Simulation summary

Task: estimate the r2SCAN+rVV10 result for the initially bare GaN(10-10) surface at HF coverage of 9.1 nm⁻² (surface unit cell of 0.99 nm²) (remark: a rebuilt layer, which a real surface needn't reach; from a provisional projection).
Answer: ⟨ICOHP⟩ of F–Ga bonds, added F bound to 1 Ga -6.32 eV and mean F-Ga bond order (ICOBI) for added F bonded to 1 Ga 0.56

Q: What does r2SCAN+rVV10 give for a rearranged form of bare β-Ga2O3(010), after adsorbing 10.2 HF per nm² (1.37 nm² cell) (remark: a rebuilt layer, which a real surface needn't reach; from a provisional projection)?
A: The ⟨ICOHP⟩ of F–Ga bonds, added F bound to 2 Ga is -4.44 eV and the mean F-Ga bond order (ICOBI) for added F bonded to 2 Ga is 0.37.